Computed values

Within r2SCAN+rVV10, an adsorbed Pd monomer at a type-B step (triangular microfacet) on Ir(111) is found to have a distance to the nearest Ir atom at the step's foot of 2.60 Å, a Bader charge at the step's foot of 0.03 e and a Hirshfeld local magnetic moment magnitude at the bottom of the step of 0.00 μB.